We ran DFT (r2SCAN) on rhombohedral KDyTe2 (space group R-3m) and found that its electronic density of states near the Fermi level (within about 0.2 eV) is 1.180 states/eV per atom, its average band velocity magnitude at E_F is 0.818 10⁵ m/s, its spin polarization near E_F is -86.39 % and its max. atomic spin moment m_s is 4.788 Bohr magnetons. We ran HISS on rhombohedral RuNi4 (space group R-3m) (remark: doubtful: the cell isn't fully relaxed) and found that its electronic density of states near the Fermi level (within about 0.2 eV) is 0.415 states/eV per atom, its spin polarization near E_F is -42.44 % and its max. atomic spin moment m_s is 1.415 Bohr magnetons. We ran DFT (PBEsol) on tetragonal PtCoSi (space group P4/nmm) and found that its electronic density of states near the Fermi level (within about 0.2 eV) is 0.791 states/eV per atom, its modulus of rigidity (Hill average) is 67.36 GPa, its E_Hill is 184.9 GPa, its elastic tensor component C11 is 312.2 GPa, its elastic tensor component C12 is 186.4 GPa and its elastic tensor component C13 is 206.2 GPa. When trigonal Hf2ZrS4Te2 (space group P3m1) (P = 4 GPa) is calculated with HSE03, the electronic density of states near the Fermi level (within about 0.2 eV) is 0.194 states/eV per atom. We ran hybrid DFT (HSE06) on monoclinic Ti3VC2Si2 (space group Pm) and found that its electronic density of states near the Fermi level (within about 0.2 eV) is 0.365 states/eV per atom. We ran HSE12s+SOC on cubic Lu4NO3 (space group Pm-3m) and found that its electronic density of states near the Fermi level (within about 0.2 eV) is 0.234 states/eV per atom. When rhombohedral rhenium diboride (ReB2) (space group R-3m) ((10-10) in-plane biaxial strain of +0.8%) is calculated with DFT (PBEsol), the electronic density of states near the Fermi level (within about 0.2 eV) is 0.284 states/eV per atom, the E_strain is 2.521 meV per atom and the avg. in-plane stress (+ = tension) is 5.571 GPa. We ran DFT (r2SCAN) on rhombohedral ZrNiSi4 (space group R-3m) (using the TiNiSi4 cell parameters) and found that its electronic density of states near the Fermi level (within about 0.2 eV) is 0.229 states/eV per atom. We ran DFT (r2SCAN) on orthorhombic Mo5Ru3 (space group Cmmm) and found that its electronic density of states near the Fermi level (within about 0.2 eV) is 0.987 states/eV per atom. When rhombohedral GeSi6C (space group R3m) (+2.4% axial strain in the [1-100] direction) is calculated with AM05, the electronic density of states near the Fermi level (within about 0.2 eV) is 0.048 states/eV per atom. We ran DFT (r2SCAN) on trigonal Zr2Mo (space group P-3m1) and found that its electronic density of states near the Fermi level (within about 0.2 eV) is 1.165 states/eV per atom, its isotropically averaged Drude plasma energy is 4.310 eV, its Drude ħω_p (ab-plane component) is 4.012 eV, its free-carrier plasma energy in the c direction is 4.852 eV, its orientationally averaged ρλ figure of merit is 10.45 10⁻¹⁶ Ω m² and its resistivity–mean free path product in the basal plane is 11.52 10⁻¹⁶ Ω m². When orthorhombic Mo2CSi (space group Pmn21) is calculated with vdW-DF3-opt2, the electronic density of states near the Fermi level (within about 0.2 eV) is 0.596 states/eV per atom. When orthorhombic IrPt3 (space group Pmmm) is calculated with r2SCAN+rVV10, the electronic density of states near the Fermi level (within about 0.2 eV) is 1.494 states/eV per atom and the average band velocity magnitude at E_F is 3.169 10⁵ m/s. When CsCl-type NiMn (-1.6% axial strain in the [110] direction) is calculated with DFT (PBEsol), the electronic density of states near the Fermi level (within about 0.2 eV) is 0.761 states/eV per atom, the average band velocity magnitude at E_F is 3.314 10⁵ m/s, the spin polarization near E_F is -61.40 %, the max. atomic spin moment m_s is 3.420 Bohr magnetons, the E_strain is 0.473 meV per atom and the uniaxial stress (tension positive) is -1.639 GPa. When tetragonal BaAl2PtSi (space group I4mm) is calculated with r2SCAN+rVV10, the electronic density of states near the Fermi level (within about 0.2 eV) is 0.412 states/eV per atom. We ran LAK on rhombohedral CuSnPTe (space group R3m) and found that its electronic density of states near the Fermi level (within about 0.2 eV) is 0.187 states/eV per atom and its average band velocity magnitude at E_F is 3.884 10⁵ m/s. We ran rVV10 on tetragonal tantalum(IV) fluoride (TaF4) (space group I4/mmm) ((001) in-plane biaxial strain of -3%) and found that its electronic density of states near the Fermi level (within about 0.2 eV) is 0.585 states/eV per atom, its E_strain is 26.14 meV per atom and its avg. in-plane stress (+ = tension) is -11.70 GPa. When HfIrAl (space group F-43m) is calculated with DFT (LDA), the electronic density of states near the Fermi level (within about 0.2 eV) is 1.747 states/eV per atom and the average band velocity magnitude at E_F is 1.947 10⁵ m/s. When TaW (space group Pmm2) is calculated with MS-PBEl (remark: doubtful: the average over energy may be far from the value at the Fermi level itself, and can even change the other way), the electronic density of states near the Fermi level (within about 0.2 eV) is 0.898 states/eV per atom. When tetragonal ErGeS (space group P4/nmm) is calculated with hybrid DFT (HSE06), the electronic density of states near the Fermi level (within about 0.2 eV) is 0.265 states/eV per atom, the spin polarization near E_F is -0.66 % and the max. atomic spin moment m_s is 3.000 Bohr magnetons. When orthorhombic Ta2ZnAl (space group Amm2) (+3% (001) biaxial strain, out-of-plane dimension fixed) is calculated with hybrid DFT (HSE06), the electronic density of states near the Fermi level (within about 0.2 eV) is 0.359 states/eV per atom, the average band velocity magnitude at E_F is 4.671 10⁵ m/s, the E_strain is 36.94 meV per atom and the avg. in-plane stress (+ = tension) is 11.22 GPa. We ran OFR2 on monoclinic Ni4TeS3 (space group Pm) (using the Be4TeS3 cell parameters) and found that its electronic density of states near the Fermi level (within about 0.2 eV) is 0.782 states/eV per atom. We ran DFT (PBEsol) on hexagonal Mg3Cu2Ag3 (space group P-62m) and found that its electronic density of states near the Fermi level (within about 0.2 eV) is 0.324 states/eV per atom. We ran DFT (r2SCAN) on Mo3Cr5 (space group P4/mmm) (remark: doubtful) and found that its electronic density of states near the Fermi level (within about 0.2 eV) is 0.590 states/eV per atom. We ran SCAN on tetragonal iridium (Ir) (space group I4/mmm) and found that its electronic density of states near the Fermi level (within about 0.2 eV) is 0.984 states/eV per atom and its average band velocity magnitude at E_F is 7.562 10⁵ m/s. When HfNb2Mn (space group Immm) is calculated with TM, the electronic density of states near the Fermi level (within about 0.2 eV) is 0.794 states/eV per atom and the average band velocity magnitude at E_F is 3.975 10⁵ m/s. We ran DFT (LDA) on tetragonal RuIrGe2 (space group P4/mmm) (using the RuNiGe2 cell parameters) and found that its electronic density of states near the Fermi level (within about 0.2 eV) is 0.612 states/eV per atom and its average band velocity magnitude at E_F is 4.042 10⁵ m/s. When tetragonal Ba2IrZnN (space group P4/mmm) is calculated with hybrid DFT (HSE06), the electronic density of states near the Fermi level (within about 0.2 eV) is 0.423 states/eV per atom, the modulus of rigidity (Hill average) is 31.87 GPa, the E_Hill is 81.61 GPa, the elastic tensor component C11 is 94.40 GPa, the elastic tensor component C12 is 17.36 GPa and the elastic tensor component C13 is 25.17 GPa. When La2Pd3Ge (space group R-3m) is calculated with DFT (PBEsol), the electronic density of states near the Fermi level (within about 0.2 eV) is 0.669 states/eV per atom, the modulus of rigidity (Hill average) is 33.64 GPa, the E_Hill is 92.04 GPa, the elastic tensor component C11 is 183.4 GPa, the elastic tensor component C12 is 74.04 GPa and the elastic tensor component C13 is 89.37 GPa. When tetragonal HfZrTi2P2 (space group I4mm) is calculated with PBEsol+U+SOC, the electronic density of states near the Fermi level (within about 0.2 eV) is 0.506 states/eV per atom. We ran AM05 on rhombohedral Mg3Rh3Ge (space group R-3m) and found that its electronic density of states near the Fermi level (within about 0.2 eV) is 0.185 states/eV per atom. When trigonal PdAuSn2 (space group P-3m1) is calculated with DFT (r2SCAN), the electronic density of states near the Fermi level (within about 0.2 eV) is 0.325 states/eV per atom, the isotropically averaged Drude plasma energy is 7.026 eV, the Drude ħω_p (ab-plane component) is 7.339 eV, the free-carrier plasma energy in the c direction is 6.353 eV, the orientationally averaged ρλ figure of merit is 11.47 10⁻¹⁶ Ω m² and the resistivity–mean free path product in the basal plane is 10.88 10⁻¹⁶ Ω m².